First-principles data

CdInGaTe2S2 in P1, on the lattice of ZnInGaTe2S2
functional: r2SCAN
computed E_gap: 1.50 eV

tetragonal Ni2ReTi3 in P4/mmm, -3% uniaxial strain along [100]
functional: HSE06
computed E_gap: 0.00 eV

monoclinic Zn2Mg2Se3S in Pc
functional: r2SCAN
highest zone-center phonon frequency of the computed cell: 338.5 cm^-1
alloy formation enthalpy from the Pna21 parent compounds MgZnS2 and MgZnSe2: 1.855 meV atom⁻¹

orthorhombic BaSI in Immm
functional: PBEsol
CBM effective mass: 0.77 m₀

monoclinic NbTaBaO6 in Cm
functional: AM05
E_form: -2.97 eV/atom

orthorhombic Ga4Ca2Sr in Immm
functional: r2SCAN
remark: doubtful: the k-mesh, or the interpolation on it, may be too coarse; without LO-TO splitting
highest optical phonon frequency at Γ: 209 cm^-1

cubic TiZn2O4 in Fd-3m
functional: PBEsol+DMFT
largest lasting magnetic moment of any d shell in the paramagnetic regime: 0.000 μB
largest instantaneous d-shell magnetic moment: 1.201 μB

hexagonal CoSiN2 in P63/mmc, on the lattice of CoCN2
functional: HSE06
density of states within about 0.2 eV of the Fermi energy: 0.413 states/eV per atom

tetragonal Ga2AgSbTe2 in I-4m2, on the lattice of AgGa2AsTe2
functional: SevenNet-0 (machine-learned potential)
lowest ω_opt(Γ) (< 0 if imaginary): 19.37 cm^-1

PtN2 in Pa-3, +1.5% uniaxial strain along [001]
functional: optB86b-vdW
computed lowest direct bandgap: 1.563 eV

tetragonal RhRuBaP2 in I-4m2
functional: MACE-MPA-0 (machine-learned potential)
lowest ω_opt(Γ) (< 0 if imaginary): 66.54 cm^-1

AlB2N3 in I-4m2, at 6 GPa
functional: r2SCAN
computed E_gap: 3.82 eV

trigonal GaIn2N2As in P3m1, +1.5% shear strain between [1-100] and [11-20]
functional: MACE-MPA-0 (machine-learned potential)
remark: without LO-TO splitting
highest optical phonon frequency at Γ: 535 cm^-1

Y2Zn2Te in P-6m2
functional: r²SCAN+rVV10
V/N: 24.1 A^3/atom

tetragonal AgMgP in P4/nmm
functional: r2SCAN
remark: without LO-TO splitting
highest optical phonon frequency at Γ: 330 cm^-1

trigonal Sn2HfC3 in P3m1
functional: WC
E_form: 0.43 eV/atom